Computed values

At the DFT-r2SCAN level, a 2D form of KOsOCl4 shows a work function φ of 6.83 eV. According to r2SCAN+D3(BJ)-ATM, the (010) surface plane of TaVGe (space group Pnma, orthorhombic) (5.1 Å film) has a specific surface energy of 2.92 J/m². At the DFT-r2SCAN level, a neutral Ti vacancy (V_Ti) (site 1 of 3) in Ti5Ru6Al (space group Immm, orthorhombic) (24-atom cell, from the pure elements) shows a formation energy of 5.18 eV. At the r2SCANh level, Ge substituting for Sn (Ge_Sn) in Ca2SnO4 (space group Pbam, orthorhombic) (1 in 8) shows a theoretical largest gap near EF of 4.325 eV and a theoretical ε(lowest unoccupied) − ε(highest occupied) of 4.325 eV. In experiments on undoped Ca2SnO4 (Pbam), the band gap is 5.05 eV. According to DFT-HSE06, the (10-11) surface plane of Cu3Si2 (space group R-3m, rhombohedral) (9.3 Å film) (remark: doubtful: it includes the strain energy of another functional's geometry) has a specific surface energy of 1.10 J/m². According to PET-OMAD-S (machine-learned potential), Ta2NbWC4 (space group P4mm) has a lowest q = 0 optical phonon frequency ν_opt (minus sign if imaginary) of 45.64 cm⁻¹. At the r2SCAN-L level, Hf19TiN8 (space group P1, triclinic) shows a DOS near EF (about ±0.4 eV) of 0.559 states/eV per atom. According to DFT-PBEsol, the (100) surface of FeAsSe (space group P21/c) (10.7 Å film) has an E_vac − E_CBM of 4.72 eV.